Calculated properties

Sr5Au2Si2 (space group Cmce) | r2SCAN meta-GGA | density of states at the Fermi energy including spin-orbit interaction 0.66 per eV per atom
orthorhombic B₄UW (space group Cmmm) | r2SCAN meta-GGA | density of states at the Fermi energy including spin-orbit interaction 0.40 per eV per atom
tetragonal MoNi₁₄W (space group P4/mmm) | r2SCAN meta-GGA | density of states at the Fermi energy including spin-orbit interaction 0.85 per eV per atom
orthorhombic BaSn₂Zn (space group Cmcm) | r2SCAN meta-GGA | density of states at the Fermi energy including spin-orbit interaction 0.25 per eV per atom
HfTa14Nb (space group Cmmm) | r2SCAN meta-GGA | density of states at the Fermi energy including spin-orbit interaction 1.33 per eV per atom | atomisation energy per atom including spin-orbit effects 7.32 eV per atom
hexagonal In₃Te (space group P6₃/mmc) | r2SCAN+rVV10 | density of states at the Fermi energy including spin-orbit interaction 0.39 per eV per atom
orthorhombic Ba₂Sn₅Zn₃ (space group Ibam) | r2SCAN meta-GGA | density of states at the Fermi energy including spin-orbit interaction 0.27 per eV per atom
orthorhombic IrNNb₃ (space group Cmcm) | r2SCAN meta-GGA | density of states at the Fermi energy including spin-orbit interaction 0.71 per eV per atom | atomisation energy per atom including spin-orbit effects 6.86 eV per atom
hexagonal Ge₄Mn₆ScSn₂ (space group P6/mmm) | r2SCAN meta-GGA | density of states at the Fermi energy including spin-orbit interaction 0.37 per eV per atom
orthorhombic ClIn₂Te (space group Pmmn) | r2SCAN+rVV10 | density of states at the Fermi energy including spin-orbit interaction 0.23 per eV per atom
hexagonal Ca₃CuIn₃Sn₂ (space group P6̄2m) | r2SCAN meta-GGA | density of states at the Fermi energy including spin-orbit interaction 0.23 per eV per atom
monoclinic Al₂Au₈Pd (space group C2/m) | r2SCAN meta-GGA | density of states at the Fermi energy including spin-orbit interaction 0.30 per eV per atom
Ca4Mn3SbO12 (space group P-1) | r2SCAN+U | density of states at the Fermi energy including spin-orbit interaction 0.09 per eV per atom
orthorhombic Co₁₀HfY (space group Pmmm) | r2SCAN meta-GGA | density of states at the Fermi energy including spin-orbit interaction 0.77 per eV per atom | atomisation energy per atom including spin-orbit effects 4.78 eV per atom
tetragonal Fe₃Ir₂Pd (space group P4/mmm) | r2SCAN meta-GGA | density of states at the Fermi energy including spin-orbit interaction 0.61 per eV per atom
tetragonal Au₂InRh (space group I4̄m2) | r2SCAN meta-GGA | density of states at the Fermi energy including spin-orbit interaction 0.31 per eV per atom
orthorhombic FePRe (space group Pnma) | r2SCAN meta-GGA | density of states at the Fermi energy including spin-orbit interaction 0.29 per eV per atom
CsCuPaS4 (space group P21/m) | r2SCAN+rVV10 | density of states at the Fermi energy including spin-orbit interaction 0.12 per eV per atom
rhombohedral As₃CTe₃Y₈ (space group R3̄m) | r2SCAN+rVV10 | density of states at the Fermi energy including spin-orbit interaction 0.64 per eV per atom
monoclinic As₂Ni₈Sb (space group C2/m) | r2SCAN meta-GGA | density of states at the Fermi energy including spin-orbit interaction 0.45 per eV per atom
tetragonal Hf₂La₃N₆ (space group I4/mmm) | r2SCAN meta-GGA | density of states at the Fermi energy including spin-orbit interaction 0.24 per eV per atom | atomisation energy per atom including spin-orbit effects 6.36 eV per atom
hexagonal Cl₂HPa (space group P6₃/mmc) | r2SCAN+rVV10 | density of states at the Fermi energy including spin-orbit interaction 0.04 per eV per atom
tetragonal FeIr₄Rh₄ (space group I4/mmm) | r2SCAN meta-GGA | density of states at the Fermi energy including spin-orbit interaction 1.02 per eV per atom | atomisation energy per atom including spin-orbit effects 5.75 eV per atom
rhombohedral Ir₃ScSi₇ (space group R3̄c) | r2SCAN meta-GGA | density of states at the Fermi energy including spin-orbit interaction 0.04 per eV per atom | atomisation energy per atom including spin-orbit effects 5.77 eV per atom
tetragonal Al₂CuHf (space group P4/mmm) | r2SCAN meta-GGA | density of states at the Fermi energy including spin-orbit interaction 0.32 per eV per atom | atomisation energy per atom including spin-orbit effects 4.66 eV per atom
orthorhombic Au₃Pt₅ (space group Cmmm) | r2SCAN meta-GGA | density of states at the Fermi energy including spin-orbit interaction 0.86 per eV per atom
Au5As3 (space group Amm2) | r2SCAN meta-GGA | density of states at the Fermi energy including spin-orbit interaction 0.29 per eV per atom
monoclinic Ba₄Br₂PbSe (space group P2/m) | r2SCAN+rVV10 | density of states at the Fermi energy including spin-orbit interaction 0.27 per eV per atom
monoclinic Ba₈F₂Ir (space group C2/m) | r2SCAN+rVV10 | density of states at the Fermi energy including spin-orbit interaction 0.71 per eV per atom
Pt8ZnAl2 (space group C2/m) | r2SCAN meta-GGA | density of states at the Fermi energy including spin-orbit interaction 0.58 per eV per atom | atomisation energy per atom including spin-orbit effects 5.08 eV per atom
tetragonal La₅SnTe₄ (space group I4/m) | r2SCAN+rVV10 | density of states at the Fermi energy including spin-orbit interaction 0.54 per eV per atom
orthorhombic Ag₆Au₂Sb (space group Immm) | r2SCAN meta-GGA | density of states at the Fermi energy including spin-orbit interaction 0.28 per eV per atom